- α-quartz SiO2(10-10) with 7.6 × 10¹⁴ vicinal silanols cm⁻², etch step (*O)3Si(OH) + H2O(g) → (*O)2Si(OH)2 + *OH (H2O breaking the Si-O back bond, with a neighbouring group of the surface as the proton's relay), simulation box with 1.31 nm² in-plane area: RPBE//r2SCAN+rVV10 (remark: r2SCAN+rVV10 missed its lab check on barriers) activation energy from the adsorbed state 2.94 eV, ΔE‡ measured from the separated reactants 2.68 eV, back-reaction barrier 0.50 eV